crystal, symmetry, method, result
Li2LaIrH8 (lithium lanthanum iridium hydride), No. 147, r2SCAN, nearest neighbours (Ir–H) 1.66 Å; nearest neighbours (Li–H) 2.09 Å; nearest neighbours (La–H) 2.55 Å
Ca6As3P, No. 14, r²SCAN+rVV10, nearest neighbours (Ca–P) 2.76 Å; nearest neighbours (Ca–As) 2.83 Å
Ir2Si (iridium silicide), No. 62, r2SCAN, nearest neighbours (Ir–Si) 2.41 Å
PbBi2Se4 (lead bismuth selenide), No. 166, r²SCAN+rVV10, nearest neighbours (Bi–Se) 2.86 Å; nearest neighbours (Pb–Se) 3.04 Å
BaFe2(P2O7)2, No. 15, r²SCAN+U, nearest neighbours (P–O) 1.51 Å; nearest neighbours (Fe–O) 1.96 Å; nearest neighbours (Ba–O) 2.79 Å
C10H10Cl2O3, No. 4, r²SCAN+rVV10, nearest neighbours (H–O) 0.97 Å; nearest neighbours (C–H) 1.08 Å; nearest neighbours (C–O) 1.21 Å; nearest neighbours (C–C) 1.38 Å; nearest neighbours (C–Cl) 1.74 Å
K5VO4F2, Amm2, r2SCAN, nearest neighbours (V–O) 1.72 Å; nearest neighbours (K–O) 2.58 Å; nearest neighbours (K–F) 2.59 Å
YPd9Zn2, P4/mmm, r2SCAN, nearest neighbours (Pd–Zn) 2.70 Å; nearest neighbours (Pd–Pd) 2.71 Å; nearest neighbours (Y–Pd) 2.83 Å
C12H22O4, No. 2, r²SCAN+rVV10, nearest neighbours (C–H) 1.09 Å; nearest neighbours (C–O) 1.41 Å
K4Ce3InS8 (potassium cerium indium sulfide), No. 166, r²SCAN+rVV10, nearest neighbours (In–S) 2.74 Å; nearest neighbours (Ce–S) 2.84 Å; nearest neighbours (K–S) 3.17 Å
Rh2CdIn intermetallic, No. 225, r2SCAN, nearest neighbours (Rh–Cd) 2.77 Å; nearest neighbours (Rh–In) 2.77 Å
Sr2PdSnO6 (strontium palladium tin oxide), No. 14, r2SCAN, nearest neighbours (Pd–O) 2.02 Å; nearest neighbours (Sn–O) 2.05 Å; nearest neighbours (Sr–O) 2.48 Å
C14H30CoN2O16, No. 2, r²SCAN+U+rVV10, nearest neighbours (H–O) 0.97 Å; nearest neighbours (N–H) 1.04 Å; nearest neighbours (H–C) 1.08 Å; nearest neighbours (C–O) 1.24 Å; nearest neighbours (C–C) 1.39 Å; nearest neighbours (Co–O) 2.10 Å
Y2FeSn6 intermetallic, No. 65, r2SCAN, nearest neighbours (Fe–Sn) 2.72 Å; nearest neighbours (Sn–Sn) 2.95 Å; nearest neighbours (Y–Sn) 3.19 Å
W3Mo13 intermetallic, No. 38, r2SCAN, nearest neighbours (Mo–Mo) 2.73 Å; nearest neighbours (W–Mo) 2.73 Å
strontium metasilicate, No. 19, r2SCAN, nearest neighbours (Si–O) 1.60 Å; nearest neighbours (Sr–O) 2.46 Å
La5Pd5Pt2 intermetallic, No. 12, r2SCAN, nearest neighbours (Pd–Pt) 2.74 Å; nearest neighbours (Pd–Pd) 2.76 Å; nearest neighbours (La–Pd) 2.93 Å; nearest neighbours (La–Pt) 3.02 Å
La2Pt2Ga, C2/c, r2SCAN, nearest neighbours (Pt–Ga) 2.68 Å; nearest neighbours (La–Pt) 3.04 Å
Ba2MgGa2 intermetallic, No. 71, r2SCAN, nearest neighbours (Mg–Ga) 2.69 Å; nearest neighbours (Ba–Ba) 3.61 Å
Sr12MgZn6, Im-3, r2SCAN, nearest neighbours (Zn–Zn) 2.51 Å; nearest neighbours (Sr–Zn) 3.23 Å; nearest neighbours (Sr–Mg) 4.02 Å
MgCuAgAu intermetallic, No. 129, r2SCAN, nearest neighbours (Cu–Au) 2.67 Å; nearest neighbours (Mg–Cu) 2.74 Å; nearest neighbours (Ag–Ag) 2.82 Å
La3PtAg2 intermetallic, No. 65, r2SCAN, nearest neighbours (La–Pt) 3.01 Å; nearest neighbours (La–Ag) 3.21 Å
K2U2TiTe6, C2/m, r²SCAN+rVV10, nearest neighbours (Ti–Te) 2.89 Å; nearest neighbours (U–Te) 3.09 Å; nearest neighbours (K–Te) 3.46 Å
CsCdScF6 (cesium cadmium scandium fluoride), No. 74, r2SCAN, nearest neighbours (Sc–F) 2.00 Å; nearest neighbours (Cd–F) 2.18 Å; nearest neighbours (Cs–F) 3.08 Å
Pb3Se2Br2, C2/m, r²SCAN+rVV10, nearest neighbours (Pb–Se) 2.90 Å; nearest neighbours (Pb–Br) 3.03 Å
Li7NpO6, R3, r2SCAN, nearest neighbours (Li–O) 1.86 Å; nearest neighbours (Np–O) 2.13 Å
Cs2La2US6 (cesium lanthanum uranium sulfide), No. 12, r²SCAN+rVV10, nearest neighbours (U–S) 2.72 Å; nearest neighbours (La–S) 2.88 Å; nearest neighbours (Cs–S) 3.52 Å
C13H10F2N2O3, No. 2, r²SCAN+rVV10, nearest neighbours (C–C) 1.38 Å
Pd2Au6Ga intermetallic, No. 2, r2SCAN, nearest neighbours (Pd–Ga) 2.58 Å; nearest neighbours (Au–Ga) 2.74 Å; nearest neighbours (Au–Au) 2.77 Å
LiGeVO5, No. 11, r2SCAN, nearest neighbours (V–O) 1.60 Å; nearest neighbours (Ge–O) 1.74 Å; nearest neighbours (Li–O) 2.00 Å
SrYZn4, P6/mmm, r2SCAN, nearest neighbours (Zn–Zn) 2.62 Å; nearest neighbours (Y–Zn) 3.01 Å; nearest neighbours (Sr–Zn) 3.47 Å
CaLaAuTe3 (calcium lanthanum gold telluride), No. 11, r²SCAN+rVV10, nearest neighbours (Au–Te) 2.78 Å; nearest neighbours (La–Te) 3.15 Å; nearest neighbours (Ca–Te) 3.20 Å